DFT results

Li3SbSeS3 [#8]
functional: r2SCAN
atomic volume: 22.6 Å³/atom

Cr3Ge [Pm-3m]
functional: SevenNet-0 (machine-learned potential)
atomic volume: 12.2 Å³/atom